Simulation summary

Calculations on electron transport in lithium indium diphosphate in P2<sub>1</sub>, No. 4 with r²SCAN with spin–orbit coupling yield a Seebeck coefficient (1e+18 cm⁻³ doping, 300 K) of -415 μV K⁻¹, a Seebeck coefficient (1e+19 cm⁻³ doping, 300 K) of -224 μV K⁻¹ and a Seebeck coefficient (1e+20 cm⁻³ doping, 300 K) of -75 μV K⁻¹.
Calculations on hole transport in CuGa(SO<sub>4</sub>)<sub>2</sub> in C2/m, No. 12 with HSE06 with spin–orbit coupling (remark: The holes are so heavy that they may hop rather than move in bands, which the calculation assumes) yield a Seebeck coefficient (1e+18 cm⁻³ doping, 300 K) of 799 μV K⁻¹, a Seebeck coefficient (1e+19 cm⁻³ doping, 300 K) of 601 μV K⁻¹, a Seebeck coefficient (1e+20 cm⁻³ doping, 300 K) of 402 μV K⁻¹ and a Seebeck coefficient (1e+21 cm⁻³ doping, 300 K) of 202 μV K⁻¹.
With r²SCAN with spin–orbit coupling, we obtain for CB electrons in tetragonal AsCa4NSe in I4mm, No. 107 a Seebeck coefficient (1e+18 cm⁻³ doping, 300 K) of -394 μV K⁻¹, a Seebeck coefficient (1e+19 cm⁻³ doping, 300 K) of -205 μV K⁻¹ and a Seebeck coefficient (1e+20 cm⁻³ doping, 300 K) of -65 μV K⁻¹.
Calculations on hole transport in CaS<sub>3</sub>O<sub>10</sub> in P2<sub>1</sub>/c, No. 14 with HSE06 with spin–orbit coupling (remark: The holes are so heavy that they may hop rather than move in bands, which the calculation assumes) yield a Seebeck coefficient (1e+18 cm⁻³ doping, 300 K) of 712 μV K⁻¹, a Seebeck coefficient (1e+19 cm⁻³ doping, 300 K) of 513 μV K⁻¹, a Seebeck coefficient (1e+20 cm⁻³ doping, 300 K) of 314 μV K⁻¹ and a Seebeck coefficient (1e+21 cm⁻³ doping, 300 K) of 114 μV K⁻¹.
Calculations on hole transport in orthorhombic potassium niobate with r²SCAN with spin–orbit coupling yield a Seebeck coefficient (1e+18 cm⁻³ doping, 300 K) of 716 μV K⁻¹, a Seebeck coefficient (1e+19 cm⁻³ doping, 300 K) of 518 μV K⁻¹, a Seebeck coefficient (1e+20 cm⁻³ doping, 300 K) of 321 μV K⁻¹ and a Seebeck coefficient (1e+21 cm⁻³ doping, 300 K) of 134 μV K⁻¹.
With r²SCAN with spin–orbit coupling, we obtain for hole transport in Rb<sub>2</sub>P<sub>2</sub>S<sub>6</sub> in Immm, No. 71 a Seebeck coefficient (1e+18 cm⁻³ doping, 300 K) of 629 μV K⁻¹, a Seebeck coefficient (1e+19 cm⁻³ doping, 300 K) of 430 μV K⁻¹, a Seebeck coefficient (1e+20 cm⁻³ doping, 300 K) of 234 μV K⁻¹ and a Seebeck coefficient (1e+21 cm⁻³ doping, 300 K) of 56 μV K⁻¹.
Calculations on electron transport in indium triphosphide in R-3m, No. 166 with r²SCAN with spin–orbit coupling (remark: The undoped crystal's own electrons and holes change the coefficient by 10 μV/K or more up to 10²⁰ per cm³ at 300 K, up to 10²⁰ at 600 K and up to 10²⁰ at 900 K, and the second set's often at heavier doping and lower temperature too. Those values, of which some even have their sign reversed, hang on the overlap, and on giving electrons and holes the same relaxation time. r2SCAN can close a real gap. HSE06 gives these bands no gap) yield a Seebeck coefficient (1e+18 cm⁻³ doping, 300 K) of 13 μV K⁻¹, a Seebeck coefficient (1e+19 cm⁻³ doping, 300 K) of 13 μV K⁻¹, a Seebeck coefficient (1e+20 cm⁻³ doping, 300 K) of 9 μV K⁻¹ and a Seebeck coefficient (1e+21 cm⁻³ doping, 300 K) of -11 μV K⁻¹.
With r²SCAN with spin–orbit coupling, we obtain for electron transport in Sn<sub>2</sub>WO<sub>5</sub> in P2<sub>1</sub>/c, No. 14 a Seebeck coefficient (1e+18 cm⁻³ doping, 300 K) of -602 μV K⁻¹, a Seebeck coefficient (1e+19 cm⁻³ doping, 300 K) of -404 μV K⁻¹, a Seebeck coefficient (1e+20 cm⁻³ doping, 300 K) of -209 μV K⁻¹ and a Seebeck coefficient (1e+21 cm⁻³ doping, 300 K) of -44 μV K⁻¹.
With r²SCAN with spin–orbit coupling, we obtain for electrons in CsBi2Br7 in P-1 a Seebeck coefficient (1e+18 cm⁻³ doping, 300 K) of -690 μV K⁻¹, a Seebeck coefficient (1e+19 cm⁻³ doping, 300 K) of -492 μV K⁻¹, a Seebeck coefficient (1e+20 cm⁻³ doping, 300 K) of -292 μV K⁻¹ and a Seebeck coefficient (1e+21 cm⁻³ doping, 300 K) of -77 μV K⁻¹.
Calculations on electrons in Mo3Te2Se2S2 in P3m1 with r²SCAN with spin–orbit coupling (remark: The undoped crystal's own electrons and holes change the coefficient by 10 μV/K or more up to 10²⁰ per cm³ at 300 K, up to 10²⁰ at 600 K and up to 10²⁰ at 900 K, and the second set's often at heavier doping and lower temperature too. Those values, of which some even have their sign reversed, hang on the overlap, and on giving electrons and holes the same relaxation time. r2SCAN can close a real gap. HSE06 gives these bands no gap) yield a Seebeck coefficient (1e+18 cm⁻³ doping, 300 K) of 23 μV K⁻¹, a Seebeck coefficient (1e+19 cm⁻³ doping, 300 K) of 20 μV K⁻¹, a Seebeck coefficient (1e+20 cm⁻³ doping, 300 K) of -15 μV K⁻¹ and a Seebeck coefficient (1e+21 cm⁻³ doping, 300 K) of -12 μV K⁻¹.
Calculations on hole transport in vimsite (calcium metaborate dihydrate) with HSE06 with spin–orbit coupling yield a Seebeck coefficient (1e+18 cm⁻³ doping, 300 K) of 705 μV K⁻¹, a Seebeck coefficient (1e+19 cm⁻³ doping, 300 K) of 507 μV K⁻¹, a Seebeck coefficient (1e+20 cm⁻³ doping, 300 K) of 314 μV K⁻¹ and a Seebeck coefficient (1e+21 cm⁻³ doping, 300 K) of 145 μV K⁻¹.
Calculations on hole transport in Sm<sub>4</sub>O<sub>4</sub>Se<sub>3</sub> in Amm2, No. 38 with r²SCAN with spin–orbit coupling yield a Seebeck coefficient (1e+18 cm⁻³ doping, 300 K) of 552 μV K⁻¹, a Seebeck coefficient (1e+19 cm⁻³ doping, 300 K) of 360 μV K⁻¹, a Seebeck coefficient (1e+20 cm⁻³ doping, 300 K) of 212 μV K⁻¹ and a Seebeck coefficient (1e+21 cm⁻³ doping, 300 K) of 83 μV K⁻¹.
With r²SCAN with spin–orbit coupling, we obtain for hole transport in SrSnF<sub>6</sub> in Fm-3m, No. 225 (remark: The holes are so heavy that they may hop rather than move in bands, which the calculation assumes) a Seebeck coefficient (1e+18 cm⁻³ doping, 300 K) of 850 μV K⁻¹, a Seebeck coefficient (1e+19 cm⁻³ doping, 300 K) of 652 μV K⁻¹, a Seebeck coefficient (1e+20 cm⁻³ doping, 300 K) of 454 μV K⁻¹ and a Seebeck coefficient (1e+21 cm⁻³ doping, 300 K) of 255 μV K⁻¹.
Calculations on electron transport in yavapaiite-type SrGe(PO<sub>4</sub>)<sub>2</sub> in C2/m, No. 12 with r²SCAN with spin–orbit coupling yield a Seebeck coefficient (1e+18 cm⁻³ doping, 300 K) of -440 μV K⁻¹, a Seebeck coefficient (1e+19 cm⁻³ doping, 300 K) of -248 μV K⁻¹, a Seebeck coefficient (1e+20 cm⁻³ doping, 300 K) of -96 μV K⁻¹ and a Seebeck coefficient (1e+21 cm⁻³ doping, 300 K) of -54 μV K⁻¹.
With r²SCAN with spin–orbit coupling, we obtain for electron transport in copper zinc silicon selenide in I-4, No. 82 a Seebeck coefficient (1e+18 cm⁻³ doping, 300 K) of -241 μV K⁻¹, a Seebeck coefficient (1e+19 cm⁻³ doping, 300 K) of -88 μV K⁻¹ and a Seebeck coefficient (1e+20 cm⁻³ doping, 300 K) of -35 μV K⁻¹.
With HSE06 with spin–orbit coupling, we obtain for electron transport in double perovskite strontium yttrium tantalate a Seebeck coefficient (1e+18 cm⁻³ doping, 300 K) of -472 μV K⁻¹, a Seebeck coefficient (1e+19 cm⁻³ doping, 300 K) of -280 μV K⁻¹, a Seebeck coefficient (1e+20 cm⁻³ doping, 300 K) of -132 μV K⁻¹ and a Seebeck coefficient (1e+21 cm⁻³ doping, 300 K) of -78 μV K⁻¹.
With hybrid DFT (HSE06), we obtain for hole transport in NdCuOTe in P4/nmm, No. 129 a Seebeck coefficient (1e+18 cm⁻³ doping, 300 K) of 581 μV K⁻¹, a Seebeck coefficient (1e+19 cm⁻³ doping, 300 K) of 384 μV K⁻¹, a Seebeck coefficient (1e+20 cm⁻³ doping, 300 K) of 194 μV K⁻¹ and a Seebeck coefficient (1e+21 cm⁻³ doping, 300 K) of 51 μV K⁻¹.
With HSE06 with spin–orbit coupling, we obtain for electron transport in Al<sub>2</sub>WO<sub>6</sub> in P4<sub>2</sub>/mnm, No. 136 a Seebeck coefficient (1e+18 cm⁻³ doping, 300 K) of -506 μV K⁻¹, a Seebeck coefficient (1e+19 cm⁻³ doping, 300 K) of -310 μV K⁻¹, a Seebeck coefficient (1e+20 cm⁻³ doping, 300 K) of -134 μV K⁻¹ and a Seebeck coefficient (1e+21 cm⁻³ doping, 300 K) of -36 μV K⁻¹.
With r²SCAN with spin–orbit coupling, we obtain for electron transport in Cu<sub>2</sub>CdSiTeS<sub>3</sub> in Cm, No. 8 a Seebeck coefficient (1e+18 cm⁻³ doping, 300 K) of -292 μV K⁻¹, a Seebeck coefficient (1e+19 cm⁻³ doping, 300 K) of -122 μV K⁻¹ and a Seebeck coefficient (1e+20 cm⁻³ doping, 300 K) of -49 μV K⁻¹.
Calculations on electron transport in Mg<sub>2</sub>ZnSeS<sub>2</sub> in Cmc2<sub>1</sub>, No. 36 with HSE06 with spin–orbit coupling yield a Seebeck coefficient (1e+18 cm⁻³ doping, 300 K) of -304 μV K⁻¹, a Seebeck coefficient (1e+19 cm⁻³ doping, 300 K) of -128 μV K⁻¹ and a Seebeck coefficient (1e+20 cm⁻³ doping, 300 K) of -33 μV K⁻¹.
Calculations on hole transport in Ag<sub>2</sub>BeSnSe<sub>4</sub> in I-4, No. 82 with HSE06 with spin–orbit coupling yield a Seebeck coefficient (1e+18 cm⁻³ doping, 300 K) of 485 μV K⁻¹, a Seebeck coefficient (1e+19 cm⁻³ doping, 300 K) of 295 μV K⁻¹, a Seebeck coefficient (1e+20 cm⁻³ doping, 300 K) of 145 μV K⁻¹ and a Seebeck coefficient (1e+21 cm⁻³ doping, 300 K) of 72 μV K⁻¹.
Calculations on electron transport in SrCuTaS<sub>4</sub> in P2<sub>1</sub>/m, No. 11 with r²SCAN with spin–orbit coupling yield a Seebeck coefficient (1e+18 cm⁻³ doping, 300 K) of -693 μV K⁻¹, a Seebeck coefficient (1e+19 cm⁻³ doping, 300 K) of -495 μV K⁻¹, a Seebeck coefficient (1e+20 cm⁻³ doping, 300 K) of -301 μV K⁻¹ and a Seebeck coefficient (1e+21 cm⁻³ doping, 300 K) of -124 μV K⁻¹.
With r²SCAN with spin–orbit coupling, we obtain for electron transport in rock-salt lanthanum nitride in Fm-3m, No. 225 (remark: The undoped crystal's own electrons and holes change the coefficient by 10 μV/K or more up to 10¹⁹ per cm³ at 300 K, up to 10²⁰ at 600 K and up to 10²⁰ at 900 K, and the second set's often at heavier doping and lower temperature too. Those values hang on the gap, and on giving electrons and holes the same relaxation time. r2SCAN usually makes a gap too narrow. HSE06 gives these bands a gap of 0.65 eV) a Seebeck coefficient (1e+18 cm⁻³ doping, 300 K) of -181 μV K⁻¹, a Seebeck coefficient (1e+19 cm⁻³ doping, 300 K) of -230 μV K⁻¹, a Seebeck coefficient (1e+20 cm⁻³ doping, 300 K) of -93 μV K⁻¹ and a Seebeck coefficient (1e+21 cm⁻³ doping, 300 K) of -27 μV K⁻¹.
With HSE06 with spin–orbit coupling, we obtain for electrons in Ti3SnO8 in P2 a Seebeck coefficient (1e+18 cm⁻³ doping, 300 K) of -554 μV K⁻¹, a Seebeck coefficient (1e+19 cm⁻³ doping, 300 K) of -357 μV K⁻¹, a Seebeck coefficient (1e+20 cm⁻³ doping, 300 K) of -171 μV K⁻¹ and a Seebeck coefficient (1e+21 cm⁻³ doping, 300 K) of -52 μV K⁻¹.